Computed values

Task: estimate the HSE12s result for Ni4Sc2Si4Zr (space group Immm).
Answer: electronic DOS in a window of about ±0.4 eV centered on the Fermi energy 0.375 states/eV per atom

Q: What does r2SCAN give for a neutral platinum-site vacancy (site 3 of 5) in CrPt14Rh (space group P4/mmm) (calculated in a cell of 32 atoms)?
A: The electronic DOS in a window of about ±0.4 eV centered on the Fermi energy is 1.273 states/eV per atom, the DOS spin polarization near E_F is 16.16 % and the highest spin moment of any atom is 3.186 μB.

Task: estimate the SOGGA11 result for substitutional palladium on the nickel site in CuNiSn6 (space group R-3) (1/4 substitution).
Answer: electronic DOS in a window of about ±0.4 eV centered on the Fermi energy 0.439 states/eV per atom

Q: What does r2SCAN give for a neutral calcium-site vacancy in Ca2Pt6Si3 (space group P31m) (calculated in a cell of 33 atoms)?
A: The electronic DOS in a window of about ±0.4 eV centered on the Fermi energy is 0.379 states/eV per atom.